| Crystal | System | Theory | Remark | Initial-state Zn 1s binding-energy shift (relative to its element's mean in the defect-free film) [eV] | Initial-state Zn 1s binding-energy shift (relative to the same atom without the defect) [eV] |
|---|---|---|---|---|---|
| amorphous oxide of Ga and Zn in the atomic ratio 1:2 | Zn atom (bonded to 4 O; 3.61 Å from the defect) at an O vacancy (charge 0; the missing O was bonded to 1 Ga and 3 Zn; nearest metals Ga at 1.4 Å, Zn at 2.0 Å, Zn at 2.4 Å, Zn at 2.5 Å and Ga at 3.4 Å) | r²SCAN | not checked against measurements; a learned potential made the glass; includes a lasting rearrangement of the glass; with the core hole its sign may differ | 0.12 | -0.18 |